Computed values

We ran r²SCAN on Na3LiZnRuO6 (C2) and found that its volume is 10.5 Å³ per atom. We ran r²SCAN on V4Fe3Ru (P4/mmm) and found that its elastic constant (C11) is 272 GPa, its elastic constant (C12) is 94.3 GPa, its elastic constant (C13) is 109 GPa, its elastic constant (C33) is 254 GPa, its elastic constant (C44) is 95.8 GPa and its elastic constant (C66) is 73.3 GPa. We ran r²SCAN on V2Ir3Pt (Cmmm) and found that its mean spins with what they induce (V) is 0.72 μB. When Mg2NiRuGe2 (Ibam) is calculated with r²SCAN, the shear modulus is 45.0 GPa, the Young's modulus is 118 GPa, the Poisson ratio is 0.31, the density is 5.96 g/cm³, the hydrostatic bulk modulus is 101 GPa and the universal anisotropy index is 0.52. When Tl3Np3ZrS8 (R-3m) is calculated with r2SCAN+rVV10, the electrons per atom (filled shells, Tl 6s) is 1.9, the band centre from the valence band top (filled shells, Tl 6s) is -5.39 eV, the electrons per atom (filled shells, Tl 6p) is 0.9, the electrons per atom (filled shells, Np 6d) is 2.0, the electrons per atom (filled shells, Np 5f) is 4.2 and the band centre from the valence band top (filled shells, Np 5f) is -0.90 eV. We ran HSE06 on Co2Cr3O12 (Pbcn) and found that its sizes of the largest moments within atomic spheres (Co) is 3.03 μB and its sizes of the largest moments within atomic spheres (O) is 0.17 μB. We ran r²SCAN on Y2TaRu5B2 (P4/mbm) and found that its states at Fermi level with spin-orbit coupling is 0.57 per eV per atom and its cohesive energy with spin-orbit coupling is 6.40 eV/atom. We ran r²SCAN on yttrium niobate (P2/c) and found that its shear modulus is 69.9 GPa, its Young's modulus is 183 GPa, its Poisson ratio is 0.31, its density is 5.57 g/cm³, its hydrostatic bulk modulus is 158 GPa and its universal anisotropy index is 0.29. In the lab, YNbO4 (C2/c) shows a density of 5.52 g/cm³. We ran r²SCAN on Pd4InSn12 (Im-3) and found that its electrons per atom (filled shells, Pd 4d) is 9.3, its band centre from the Fermi level (filled shells, Pd 4d) is -3.61 eV, its electrons per atom (filled shells, In 5s) is 1.7, its band centre from the Fermi level (filled shells, In 5s) is -3.80 eV, its electrons per atom (filled shells, In 5p) is 1.3 and its band centre from the Fermi level (filled shells, In 5p) is -3.93 eV. When WFeRuZn (F-43m) is calculated with r²SCAN, the unscreened plasma energy of free electrons is 2.28 eV, the lowest plasmon is 16.45 eV, the sunlight absorbed by an opaque piece is 41 %, the daylight through a 10 nm film is 16 % and the mean interband ε2 from 800 to 2500 nm is 45. When K2CmF6 (Immm) is calculated with r²SCAN, the computed band gap is 0.61 eV. When CsBe2VCl8 (R-3) is calculated with r2SCAN+U+rVV10, the mean Bader charge (Cs) is 0.88 e, the mean Bader charge (Be) is 1.72 e, the mean Bader charge (V) is 1.80 e and the mean Bader charge (Cl) is -0.77 e. When LaPd2GeP (I4mm) is calculated with r²SCAN, the elastic constant (C11) is 191 GPa, the elastic constant (C12) is 71.2 GPa, the elastic constant (C13) is 97.8 GPa, the elastic constant (C33) is 187 GPa, the elastic constant (C44) is 65.8 GPa and the elastic constant (C66) is 43.2 GPa. When CoAuSn4 (P4/mmm) is calculated with r²SCAN, the nearest neighbours (Co–Sn) is 2.72 Å and the nearest neighbours (Au–Sn) is 2.87 Å. When CaLa2Se4 (Cmcm) is calculated with r2SCAN+rVV10, the nearest neighbours (Ca–Se) is 2.90 Å and the nearest neighbours (La–Se) is 2.92 Å. We ran r²SCAN on Sc4V2In3N3 (C2/c) and found that its net magnetic moment is 0.00 μB per atom. When Ti2V (Cmmm) is calculated with r²SCAN, the plasma frequency is 3.42 eV, the rms Fermi velocity is 2.52 ×10⁵ m/s, the resistivity times mean free path is 11.4 ×10⁻¹⁶ Ω m², the lowest plasma frequency is 2.96 eV, the highest plasma frequency is 3.93 eV and the resistivity times mean free path along best axis is 8.01 ×10⁻¹⁶ Ω m². When Pd2AlBi (P4/mmm) is calculated with r²SCAN, the width of hyperbolic range is 0.00 eV and the mean interband ε2 from 800 to 2500 nm is 26. When TaCoNi4 (F-43m) is calculated with r²SCAN, the colour CIELAB (L*) is 80, the colour CIELAB (a*) is 2, the colour CIELAB (b*) is 4 and the colour CIELAB (C*) is 5. We ran r²SCAN on YPt4Ge12 (Im-3) and found that its nearest neighbours (Pt–Ge) is 2.49 Å and its nearest neighbours (Y–Ge) is 3.31 Å. When Sn-119 Mossbauer data on Heusler LiAg2Sn (Fm-3m) is calculated with r²SCAN, the isomer shift against CaSnO3 or SnO2 (Sn) is 1.83 mm/s and the quadrupole splitting (Sn) is 0.00 mm/s. When CmAtO5 (C2/c) is calculated with HSE06, the computed least direct gap is 0.76 eV. We ran r²SCAN on Na4PaHf3S8 (R-3m) and found that its net magnetic moment is 0.00 μB per atom. We ran r²SCAN on Sr2Pt5Cu5 (Pmmm) and found that its elastic constant (C44) is 58.7 GPa, its elastic constant (C55) is 57.1 GPa and its elastic constant (C66) is 61.7 GPa.